{"compound": "orthorhombic Zn₂SnSeSCl₄", "space_group": "#54", "method": "r²SCAN+rVV10 with independent particles and HSE06's gap, at 589 nm", "refractive-index anisotropy Δn at 589 nm (when below the direct energy gap)": 0.001, "refractive index at 589 nm (for photon energies below the direct gap)": 2.13}
{"compound": "monoclinic mercurous molybdate", "space_group": "#13", "method": "r²SCAN with independent particles and HSE06's gap, at 589 nm", "refractive-index anisotropy Δn at 589 nm (when below the direct energy gap)": 0.334, "refractive index at 589 nm (for photon energies below the direct gap)": 2.10}
{"compound": "hexagonal Rb₃MgTiBr₉", "space_group": "#173", "method": "r²SCAN with independent particles and HSE06's gap, at 589 nm", "refractive-index anisotropy Δn at 589 nm (when below the direct energy gap)": 0.011, "refractive index at 589 nm (for photon energies below the direct gap)": 2.02}
{"compound": "triclinic Ba₁₆GeO₁₇", "space_group": "#1", "method": "r²SCAN+rVV10 with independent particles and HSE06's gap, at 589 nm", "refractive-index anisotropy Δn at 589 nm (when below the direct energy gap)": 0.006, "refractive index at 589 nm (for photon energies below the direct gap)": 2.04}
{"compound": "triclinic LiMg₁₁HgAu₅Al₆O₂₄", "space_group": "#2", "method": "r²SCAN with independent particles and HSE06's gap, at 589 nm", "refractive-index anisotropy Δn at 589 nm (when below the direct energy gap)": 0.439, "refractive index at 589 nm (for photon energies below the direct gap)": 2.40}
{"compound": "LaTcO5", "space_group": "P4/nmm", "method": "r²SCAN with independent particles and HSE06's gap, at 589 nm", "refractive-index anisotropy Δn at 589 nm (when below the direct energy gap)": 0.168, "refractive index at 589 nm (for photon energies below the direct gap)": 2.20}
{"compound": "trigonal Zn₃Si₄H₄Br₆", "space_group": "#164", "method": "r²SCAN+rVV10 with independent particles and HSE06's gap, at 589 nm", "refractive-index anisotropy Δn at 589 nm (when below the direct energy gap)": 0.339, "refractive index at 589 nm (for photon energies below the direct gap)": 2.27}
{"compound": "tetragonal Pb₂TiO₄", "space_group": "#135", "method": "r²SCAN with independent particles and HSE06's gap, at 589 nm", "refractive-index anisotropy Δn at 589 nm (when below the direct energy gap)": 0.036, "refractive index at 589 nm (for photon energies below the direct gap)": 2.52}
{"compound": "Be2GeSiN4", "space_group": "I-4", "method": "r²SCAN with independent particles and HSE06's gap, at 589 nm", "refractive-index anisotropy Δn at 589 nm (when below the direct energy gap)": 0.000, "refractive index at 589 nm (for photon energies below the direct gap)": 2.14}
{"compound": "Sn4W7S14Cl8", "space_group": "P3", "method": "r²SCAN+rVV10 with independent particles and HSE06's gap, at 589 nm", "refractive-index anisotropy Δn at 589 nm (when below the direct energy gap)": 0.825, "refractive index at 589 nm (for photon energies below the direct gap)": 3.07}